According to r2SCAN meta-GGA, ErBi2O4I (P4/mmm) has a compression modulus of 75 GPa.
At the r2SCAN meta-GGA level, YMoB₃ (P2₁/m) shows an ε_2 at 0.5 eV excluding the intraband (Drude) term of 49, an ε_2 at 0.75 eV excluding the intraband (Drude) term of 39, an ε_2 at 1 eV excluding the intraband (Drude) term of 33, an ε_2 at 1.25 eV excluding the intraband (Drude) term of 26, an ε_2 at 1.5 eV excluding the intraband (Drude) term of 22 and an ε_2 at 2 eV excluding the intraband (Drude) term of 18.
According to r2SCAN meta-GGA, LaMg₂AuGa (I4mm) has a compression modulus of 65 GPa.
At the r2SCAN+rVV10 level, Rb₃YNp₂Te₆ (C2/m) shows a Bader volume averaged over Rb sites of 29.8 Å^3, a Bader volume averaged over Y sites of 16.9 Å^3, a Bader volume averaged over Np sites of 24.2 Å^3 and a Bader volume averaged over Te sites of 50.5 Å^3.
According to r2SCAN meta-GGA, Zr₆GaTe₂ (P6̄2m) (remark: metallic, and in good metals electrons carry most of the heat) has a Pugh's ductility index (B/G) of 2.43, a P-wave velocity V_P of 4.97 km/s, a transverse wave speed c_T of 2.56 km/s, a Debye-averaged speed of sound of 2.87 km/s, a Debye characteristic temperature of 305 K and a κ_L,min of 0.72 W/(m K).
According to r2SCAN meta-GGA, Au₄Ga₃ (I4/mmm) has a L* (CIELAB colour) of 87, a CIELAB red-green coordinate a* of 1, a CIELAB b* (+ yellow, − blue) of 2 and a C*_ab of 2.
At the r2SCAN meta-GGA level, Nb₄NiGe (P4/mcc) shows a 4p orbital population per Ge atom (occupied states) of 2.9 and an occupied Ge 4p band center relative to the Fermi level of -3.88 eV.
At the r2SCAN meta-GGA level, Ca₂Ni₂Sn (Immm) shows a spectral position of the reflectivity minimum of 460 nm and a R_min at the reflectivity dip of 46 %.
At the r2SCAN+rVV10 level, In(TeO₃)Br (P2₁/c) shows a m_dh* of 4.9 m_0, a valence-band effective DOS at room temperature of 2.7e+20 cm^-3 and an energy separation between the two highest valence bands of 0.04 eV.
According to r2SCAN+rVV10, Rb₂VPoSe₂ (C2/m) has an electron density-of-states effective mass of 2.0 m_0, an effective conduction band density of states (300 K) of 7.3e+19 cm^-3, an energy offset of the next same-spin conduction band of 0.08 eV, a hole effective mass of 6.1 m_0, a m_dh* of 7.6 m_0 and a valence-band effective DOS at room temperature of 5.3e+20 cm^-3.
According to r2SCAN+rVV10, HgCdSe₂ (P4̄m2) has a Fermi-level DOS including spin-orbit effects of 0.008 per eV per atom.
At the r2SCAN meta-GGA level, Zr₂Pd₂Ag (P4/mbm) shows an ε_2 at 0.5 eV excluding the intraband (Drude) term of 65, an ε_2 at 0.75 eV excluding the intraband (Drude) term of 50, an ε_2 at 1 eV excluding the intraband (Drude) term of 29, an ε_2 at 1.25 eV excluding the intraband (Drude) term of 26, an ε_2 at 1.5 eV excluding the intraband (Drude) term of 18 and an ε_2 at 2 eV excluding the intraband (Drude) term of 16.
At the r2SCAN meta-GGA level, Ti2MnIr2AuGa2 (Pmm2) shows a worst-axis resistivity scaling figure of merit ρ_0 × λ of 91.2 ×10⁻¹⁶ Ω m².
At the r2SCAN+U level, Cs₄MnF₆ (R3̄c) shows a formation energy from the elements of -2.94 eV per atom.
According to r2SCAN meta-GGA, Mg₄Hf (I4/mmm) has a Fermi-level DOS including spin-orbit effects of 0.47 per eV per atom and a cohesive energy including spin-orbit coupling of 2.52 eV per atom.
According to r2SCAN meta-GGA, Ta₃V₃Pt₂ (Pmm2) has a bare plasma frequency ω_pl of 2.59 eV, a Fermi velocity v_F (rms) of 2.48 ×10⁵ m/s, a ρ_0λ product of 20.3 ×10⁻¹⁶ Ω m², a smallest intraband plasma frequency of 2.22 eV, a highest plasma frequency ω_p in any direction of 2.81 eV and a resistivity × MFP along the best axis of 17.6 ×10⁻¹⁶ Ω m².